m-HfO2, complex formed by a carbon substitutional on oxygen and a magnesium substitutional on hafnium, charge +1, spin 1/2, on the O site with 3 Hf at a mean 2.08 Å, about C1 symmetry, nucleus: O with 4 Hf at 2.12 to 2.27 Å and 1 O at 2.42 Å, 2.47 Å from the atom with the most spin by PBEsol on HSE06 geometries → isotropic ¹⁷O hyperfine coupling a -8.04 MHz, axial ¹⁷O hyperfine coupling b (A∥ = a + 2b) -2.86 MHz, quadrupole coupling eQVzz/h of ¹⁷O -0.90 MHz, net spin on the atom (in its Voronoi cell) 0.023 electrons
monoclinic ZrO2 [P21/c], Ge on Zr's site next to Hf on Zr's site, charge -1, spin 1/2, about C1 symmetry, nucleus: O with 1 Ge at 1.84 Å and 2 Zr at 2.10 to 2.18 Å, 1.84 Å from the atom with the most spin by r2SCAN on HSE06 geometries (remark: this charge is never the stable one; in a test radical the isotropic part was over 25% off the all-electron value) → isotropic ¹⁷O hyperfine coupling a -63.1 MHz, axial ¹⁷O hyperfine coupling b (A∥ = a + 2b) -12.8 MHz
α-Al2O3 [R-3c], Zn on Al's site next to interstitial H, charge +2, spin 1, about C1 symmetry, nucleus: O with 4 Al at 1.87 to 2.02 Å, 2.49 Å from the atom with the most spin by PBEsol on HSE06 geometries → isotropic ¹⁷O hyperfine coupling a -5.75 MHz, axial ¹⁷O hyperfine coupling b (A∥ = a + 2b) -13.0 MHz, quadrupole coupling eQVzz/h of ¹⁷O -1.19 MHz, net spin on the atom (in its Voronoi cell) 0.160 electrons